[r2SCAN+rVV10] La3Sc2Se7 (space group C2/m, No. 12): mean atoms-in-molecules (AIM) basin volume for La = 21.8 Å^3, mean atoms-in-molecules (AIM) basin volume for Sc = 11.3 Å^3, mean atoms-in-molecules (AIM) basin volume for Se = 32.4 Å^3
[r²SCAN] TaMoIr6 (space group P-6m2): mean atoms-in-molecules (AIM) basin volume for Ta = 11.1 Å^3, mean atoms-in-molecules (AIM) basin volume for Mo = 11.7 Å^3, mean atoms-in-molecules (AIM) basin volume for Ir = 15.7 Å^3
[r²SCAN] SrLa5F17 (space group P1): mean atoms-in-molecules (AIM) basin volume for Sr = 16.4 Å^3, mean atoms-in-molecules (AIM) basin volume for La = 17.2 Å^3, mean atoms-in-molecules (AIM) basin volume for F = 13.3 Å^3
[r²SCAN] CsHS2O7 (space group P-1): mean atoms-in-molecules (AIM) basin volume for Cs = 36.8 Å^3, mean atoms-in-molecules (AIM) basin volume for H = 1.3 Å^3, mean atoms-in-molecules (AIM) basin volume for S = 3.9 Å^3, mean atoms-in-molecules (AIM) basin volume for O = 17.4 Å^3
[r2SCAN+U] perovskite SmTiO3: mean atoms-in-molecules (AIM) basin volume for Sm = 14.8 Å^3, mean atoms-in-molecules (AIM) basin volume for Ti = 7.8 Å^3, mean atoms-in-molecules (AIM) basin volume for O = 12.6 Å^3
[r²SCAN] AgSnO(PO4) (space group C2/c, No. 15): mean atoms-in-molecules (AIM) basin volume for Ag = 18.4 Å^3, mean atoms-in-molecules (AIM) basin volume for Sn = 9.8 Å^3, mean atoms-in-molecules (AIM) basin volume for P = 2.8 Å^3, mean atoms-in-molecules (AIM) basin volume for O = 13.7 Å^3
[r2SCAN+rVV10] Y5AlTe4 (space group I4/m, No. 87): mean atoms-in-molecules (AIM) basin volume for Y = 17.6 Å^3, mean atoms-in-molecules (AIM) basin volume for Al = 37.9 Å^3, mean atoms-in-molecules (AIM) basin volume for Te = 40.6 Å^3
[r²SCAN] RhCuGa2 (space group Cmme, No. 67): mean atoms-in-molecules (AIM) basin volume for Rh = 17.0 Å^3, mean atoms-in-molecules (AIM) basin volume for Cu = 12.3 Å^3, mean atoms-in-molecules (AIM) basin volume for Ga = 12.2 Å^3
[r²SCAN] Zr6NiTe2 (space group P-62m, No. 189): mean atoms-in-molecules (AIM) basin volume for Zr = 18.2 Å^3, mean atoms-in-molecules (AIM) basin volume for Ni = 21.5 Å^3, mean atoms-in-molecules (AIM) basin volume for Te = 30.2 Å^3
[r2SCAN+rVV10] RbPtUSe3 (space group Cmcm): mean atoms-in-molecules (AIM) basin volume for Rb = 26.6 Å^3, mean atoms-in-molecules (AIM) basin volume for Pt = 22.7 Å^3, mean atoms-in-molecules (AIM) basin volume for U = 19.5 Å^3, mean atoms-in-molecules (AIM) basin volume for Se = 30.4 Å^3
[r²SCAN] Co4ZnAl5 (space group P4/mmm): mean atoms-in-molecules (AIM) basin volume for Co = 18.5 Å^3, mean atoms-in-molecules (AIM) basin volume for Zn = 17.3 Å^3, mean atoms-in-molecules (AIM) basin volume for Al = 5.9 Å^3
[r²SCAN] MgCu3Al2 (space group P4/mmm, No. 123): mean atoms-in-molecules (AIM) basin volume for Mg = 5.7 Å^3, mean atoms-in-molecules (AIM) basin volume for Cu = 19.9 Å^3, mean atoms-in-molecules (AIM) basin volume for Al = 8.1 Å^3
[r2SCAN+rVV10] C9H13NO3S2 (space group Pmn21, No. 31): mean atoms-in-molecules (AIM) basin volume for C = 10.0 Å^3, mean atoms-in-molecules (AIM) basin volume for H = 5.4 Å^3, mean atoms-in-molecules (AIM) basin volume for O = 17.8 Å^3, mean atoms-in-molecules (AIM) basin volume for N = 7.4 Å^3, mean atoms-in-molecules (AIM) basin volume for S = 16.6 Å^3
[r2SCAN+U] Rb2Na4Co2O5 (space group P42/mnm, No. 136): mean atoms-in-molecules (AIM) basin volume for Rb = 25.5 Å^3, mean atoms-in-molecules (AIM) basin volume for Na = 8.9 Å^3, mean atoms-in-molecules (AIM) basin volume for Co = 15.3 Å^3, mean atoms-in-molecules (AIM) basin volume for O = 18.6 Å^3
[r²SCAN] TiPd5In2 (space group I4/mmm): mean atoms-in-molecules (AIM) basin volume for Ti = 10.0 Å^3, mean atoms-in-molecules (AIM) basin volume for Pd = 17.3 Å^3, mean atoms-in-molecules (AIM) basin volume for In = 15.9 Å^3
[r2SCAN+rVV10] AgNpBr6 (space group C2/m, No. 12): mean atoms-in-molecules (AIM) basin volume for Ag = 18.3 Å^3, mean atoms-in-molecules (AIM) basin volume for Np = 19.1 Å^3, mean atoms-in-molecules (AIM) basin volume for Br = 35.6 Å^3
[r²SCAN] ScZr3Zn8 (space group R3m): mean atoms-in-molecules (AIM) basin volume for Sc = 12.3 Å^3, mean atoms-in-molecules (AIM) basin volume for Zr = 17.3 Å^3, mean atoms-in-molecules (AIM) basin volume for Zn = 16.9 Å^3
[r²SCAN] Sc4CoAl3 (space group P4/mmm, No. 123): mean atoms-in-molecules (AIM) basin volume for Sc = 12.1 Å^3, mean atoms-in-molecules (AIM) basin volume for Co = 22.1 Å^3, mean atoms-in-molecules (AIM) basin volume for Al = 25.5 Å^3
[r²SCAN] FeNi15Cu4 (space group P4/mmm): mean atoms-in-molecules (AIM) basin volume for Fe = 9.9 Å^3, mean atoms-in-molecules (AIM) basin volume for Ni = 10.8 Å^3, mean atoms-in-molecules (AIM) basin volume for Cu = 10.5 Å^3
[r²SCAN] Cu3OF5 (space group P-1, No. 2): mean atoms-in-molecules (AIM) basin volume for Cu = 8.6 Å^3, mean atoms-in-molecules (AIM) basin volume for O = 12.4 Å^3, mean atoms-in-molecules (AIM) basin volume for F = 11.9 Å^3
[r2SCAN+rVV10] C10H11ClCuN4O (space group P-1): mean atoms-in-molecules (AIM) basin volume for Cu = 11.2 Å^3, mean atoms-in-molecules (AIM) basin volume for C = 10.4 Å^3, mean atoms-in-molecules (AIM) basin volume for O = 15.9 Å^3, mean atoms-in-molecules (AIM) basin volume for N = 12.0 Å^3, mean atoms-in-molecules (AIM) basin volume for H = 5.9 Å^3, mean atoms-in-molecules (AIM) basin volume for Cl = 31.1 Å^3
[r²SCAN] η-carbide Mo3Mn3C: mean atoms-in-molecules (AIM) basin volume for Mo = 14.8 Å^3, mean atoms-in-molecules (AIM) basin volume for Mn = 12.2 Å^3, mean atoms-in-molecules (AIM) basin volume for C = 9.5 Å^3
[r2SCAN+rVV10] CsAg2InBr6 (space group R3, No. 146): mean atoms-in-molecules (AIM) basin volume for Cs = 38.0 Å^3, mean atoms-in-molecules (AIM) basin volume for Ag = 21.1 Å^3, mean atoms-in-molecules (AIM) basin volume for In = 15.8 Å^3, mean atoms-in-molecules (AIM) basin volume for Br = 35.2 Å^3
[r2SCAN+rVV10] Fr3Sn2Br7 (space group I4/mmm, No. 139): mean atoms-in-molecules (AIM) basin volume for Fr = 46.3 Å^3, mean atoms-in-molecules (AIM) basin volume for Sn = 21.9 Å^3, mean atoms-in-molecules (AIM) basin volume for Br = 41.8 Å^3